{"formula": "Li₂In₃Ge₃", "sg": "P-3m1", "case": "(01-12) slab", "xc": "DFT-PBEsol", "γ_surf [J/m^2]": 0.61}
{"formula": "MoTc₂Si", "sg": "P4₂/mmc", "case": "(001) slab", "xc": "DFT-r2SCAN", "γ_surf [J/m^2]": 2.11}
{"formula": "Cd2ZnTe3", "sg": "P42/mmc", "case": "(221) surface", "xc": "r2SCAN+rVV10", "remark": "perhaps lowered by a distortion", "γ_surf [J/m^2]": 0.21}
{"formula": "BaAu₂Ge₂", "sg": "I4/mmm", "case": "(103) slab", "xc": "DFT-r2SCAN", "γ_surf [J/m^2]": 0.55}
{"formula": "Cs₆BeBi₂Te", "sg": "R-3m", "case": "(01-12) slab", "xc": "r2SCAN+rVV10", "γ_surf [J/m^2]": 0.19}
{"formula": "Ca₃AgHClF₃", "sg": "Imm2", "case": "(100) slab", "xc": "DFT-r2SCAN", "γ_surf [J/m^2]": 0.60}
{"formula": "hexagonal tantalum disilicide", "case": "(10-10) slab", "xc": "DFT-r2SCAN", "γ_surf [J/m^2]": 2.40}
{"formula": "Cs₃Bi₂NbV₂O₁₂", "sg": "C2/c", "case": "(110) slab", "xc": "DFT-r2SCAN", "γ_surf [J/m^2]": 0.34}
{"formula": "palladium(II) diphosphate (Pd₂P₂O₇)", "sg": "C2/c", "case": "(111) slab", "xc": "DFT-r2SCAN", "remark": "may be polar", "γ_surf [J/m^2]": 0.81}
{"formula": "cadmium(II) sulfide (CdS)", "sg": "R3m", "case": "(11-20) slab", "xc": "DFT-r2SCAN", "γ_surf [J/m^2]": 0.45}
{"formula": "PbBi₂Te₄", "sg": "C2/c", "case": "(11-1) slab", "xc": "r2SCAN+rVV10", "γ_surf [J/m^2]": 0.34}
{"formula": "Mg₂RuPtIn₂", "sg": "P4₂/nnm", "case": "(210) slab", "xc": "DFT-r2SCAN", "γ_surf [J/m^2]": 1.30}
{"formula": "KTeO₃", "sg": "I4", "case": "(121) slab", "xc": "DFT-r2SCAN", "remark": "perhaps lowered by a distortion", "γ_surf [J/m^2]": 0.38}
{"formula": "HfTi₂Nb₃", "sg": "Cmmm", "case": "(110) slab", "xc": "DFT-PBEsol", "γ_surf [J/m^2]": 2.09}
{"formula": "CdBe₄Te₅", "sg": "P-4m2", "case": "(101) slab", "xc": "r2SCAN+rVV10", "remark": "may be polar", "γ_surf [J/m^2]": 0.54}
{"formula": "Y₂Hg₉Ge₄F₂₄", "sg": "P-1", "case": "(001) slab", "xc": "r2SCAN+D4", "γ_surf [J/m^2]": 0.27}